Calculated properties

Ba2Ag(PO4)2 [C2/m]
functional: r2SCAN+rVV10
magnetic moment: 0.0 μB/atom

spinel cobalt orthogermanate(100)
functional: RPBE
remark: relaxed again into space group I4_122
adsorption energy of COOH by RPBE: 0.05 eV
adsorption energy of HCOO by RPBE: 0.55 eV
adsorption energy of COOH less that of HCOO by RPBE: -0.498 eV

HfZrRu₂(110) [Fm3̄m, cubic]
functional: RPBE
remark: on (110), next to Hf, Ru and Zr
energy of H2O's fragments side by side in RPBE: -2.44 eV

MoSi2-type TaNi₂
functional: r²SCAN
formation energy: -0.3 eV/atom

ilmenite TiSnO₃
functional: r2SCAN+U+rVV10
shear modulus: 30 GPa
Young's modulus: 73 GPa

CaMgTi₂O₆ [R3, rhombohedral]
functional: r2SCAN+U
shear modulus: 79 GPa
Young's modulus: 203 GPa

Lu₂ZrO₅ [Cmcm, orthorhombic]
functional: HSE06
volume: 15 Å³/atom

Ca4Al2Si2O11 [C2]
functional: the Bethe-Salpeter equation (on r2SCAN's bands)
binding energy of the lowest singlet exciton by the Bethe-Salpeter equation: 0.686 eV
height of the first bright exciton above the lowest singlet: 0.000 meV
separation of the lowest singlet from the first that isn't dark: 0.000 meV
total oscillator strength of the first bright exciton: 0.20 per nm³
best-polarised oscillator strength of the first bright exciton: 0.6 per nm³

Sr2GeSe4 [Pnma]
functional: r²SCAN
density: 4.07 g/cm³
energy above competing phases: 16 meV/atom
cohesive energy: 4.00 eV/atom
expt.: Sr2GeSe4 (orthorhombic, Ama2): density = 4.66 g/cm³ (calculated from lattice parameters)

MnCo₈(100) [I4/mmm, tetragonal]
functional: r²SCAN
surface energy: 2.5 J/m2

RbLaS₄ [P4/nbm, tetragonal]
functional: r2SCAN+rVV10
volume: 26 Å³/atom

Ca₂MnF₆ [P3̄m1, trigonal]
functional: r2SCAN+U
share of the positive part of the expansion at 300 K that modes with a negative Grüneisen parameter cancel, by r2SCAN+U: 0.00 %

CrZr₈Ge₇O₃₂ [I4̄, tetragonal]
functional: HSE06
calculated band gap: 3.6 eV

Y₂Si₃O₃N₄ melilite
functional: G0W0 with the Bethe-Salpeter equation (from r2SCAN)
remark: estimated for the indirect exciton, with the direct one at 4.95 eV
calculated optical gap by G0W0 and the Bethe-Salpeter equation: 4.24 eV

Sr₂Ca₂In₂N [I4₁/amd, tetragonal]
functional: r²SCAN
calculated band gap: 0.0 eV

Mg8Hg3PdS12 [P1]
functional: r²SCAN
bulk modulus: 58 GPa